Calculated properties

BaAuBi (P-6m2), (11-22) surface
functional: r2SCAN+rVV10
surface energy γ: 0.61 J/m^2

CaAuSi (P-6m2), (0001) surface
functional: r2SCAN meta-GGA
surface energy γ: 1.04 J/m^2

BaPbTe2(10-14) (R-3m)
functional: r2SCAN+rVV10
surface energy γ: 0.34 J/m^2

CsFe2P2(001) (I4/mmm), different surface termination
functional: DFT (PBE)
surface energy γ: 0.58 J/m^2

Pt5Si2(20-1) (C2/c)
functional: r2SCAN meta-GGA
surface energy γ: 1.57 J/m^2

LaPt (Pmma), (111) surface
functional: r2SCAN+rVV10
surface energy γ: 1.05 J/m^2

LiAlS2(11-22) (P3m1)
functional: r2SCAN+rVV10
surface energy γ: 0.53 J/m^2

Y5AgSn2(100) (Cmcm)
functional: r2SCAN meta-GGA
surface energy γ: 1.08 J/m^2

LaAlGe(112) (I4_1md)
functional: r2SCAN meta-GGA
surface energy γ: 0.93 J/m^2

MgTa2O6(100) (P4_2/mnm)
functional: r2SCAN meta-GGA
surface energy γ: 1.29 J/m^2

hcp Pb(0001)
functional: r2SCAN meta-GGA
surface energy γ: 0.27 J/m^2
experimental value: Pb (Fm-3m): mean surface energy = 0.56 J/m² (generally measured just below melting point)

CaRh(221) (Pm-3m)
functional: r2SCAN+rVV10
surface energy γ: 1.33 J/m^2

V6Au4Al2C3 (R-3m), (0001) surface
functional: r2SCAN meta-GGA
surface energy γ: 0.79 J/m^2

Li2PdBi(110) (F-43m)
functional: r2SCAN+rVV10
surface energy γ: 0.80 J/m^2

NbRh (Pmma), (001) surface
functional: DFT (PBE)
surface energy γ: 1.86 J/m^2

La2SbP (R-3m), (10-14) surface
functional: r2SCAN+rVV10
surface energy γ: 0.72 J/m^2

LuRu3C(100) (Pm-3m)
functional: r2SCAN meta-GGA
surface energy γ: 2.43 J/m^2

LaNi2Ge2(105) (I4/mmm), treated as non-magnetic
functional: r2SCAN+rVV10
surface energy γ: 1.43 J/m^2

MgNi2(111) (Fd-3m)
functional: r2SCAN meta-GGA
surface energy γ: 1.86 J/m^2

Pd2P(20-21) (P-62m)
functional: r2SCAN meta-GGA
surface energy γ: 0.78 J/m^2

IrSb(10-10) (P6_3/mmc)
functional: DFT (PBE)
surface energy γ: 0.84 J/m^2

Ra2PdAu(001) (P2_1/m)
functional: r2SCAN meta-GGA
surface energy γ: 0.27 J/m^2

NiGaSi(110) (F-43m), treated as non-magnetic
functional: r2SCAN meta-GGA
surface energy γ: 1.50 J/m^2

Cs2SnO3(100) (Cmcm)
functional: vdW-DF-cx
surface energy γ: 0.42 J/m^2